Computed values

isolated neutral Mo–Hg diatomic system, lowest electronic state found, unrestricted calculation by scalar-relativistic r²SCAN -> number of spin-up minus spin-down electrons with the atoms 1.5 Å apart 4, number of spin-up minus spin-down electrons with the atoms 1.8 Å apart 6, number of spin-up minus spin-down electrons with the atoms 2 Å apart 6, number of spin-up minus spin-down electrons with the atoms 2.2 Å apart 6, number of spin-up minus spin-down electrons with the atoms 2.4 Å apart 6, number of spin-up minus spin-down electrons with the atoms 2.6 Å apart 6
isolated neutral O–Sb diatomic system, lowest electronic state found, unrestricted calculation by scalar-relativistic LDA (remark: unlike r2SCAN's) -> number of spin-up minus spin-down electrons with the atoms 0.4 Å apart 1, number of spin-up minus spin-down electrons with the atoms 0.6 Å apart 1, number of spin-up minus spin-down electrons with the atoms 1 Å apart 1
an isolated pair of neutral B and Au atoms, lowest electronic state found, spin-unrestricted by scalar-relativistic r²SCAN -> number of spin-up minus spin-down electrons with the atoms 0.2 Å apart 2, number of spin-up minus spin-down electrons with the atoms 0.25 Å apart 2, number of spin-up minus spin-down electrons with the atoms 0.3 Å apart 2, number of spin-up minus spin-down electrons with the atoms 0.35 Å apart 2, number of spin-up minus spin-down electrons with the atoms 0.4 Å apart 2, number of spin-up minus spin-down electrons with the atoms 0.45 Å apart 2
an isolated pair of neutral H and Zn atoms, lowest electronic state found, spin-unrestricted by scalar-relativistic r²SCAN -> number of spin-up minus spin-down electrons with the atoms 0.25 Å apart 1, number of spin-up minus spin-down electrons with the atoms 0.3 Å apart 1, number of spin-up minus spin-down electrons with the atoms 0.35 Å apart 1, number of spin-up minus spin-down electrons with the atoms 0.4 Å apart 1, number of spin-up minus spin-down electrons with the atoms 0.45 Å apart 1, number of spin-up minus spin-down electrons with the atoms 0.5 Å apart 1